* Hg2 S3 Zn1 in Imm2: PBE average volume per atom 24.4 Å^3/atom
* PtNiSi2 in Pmn21: CHGNet 0.3.0 (machine-learned potential) average volume per atom 13.9 Å^3/atom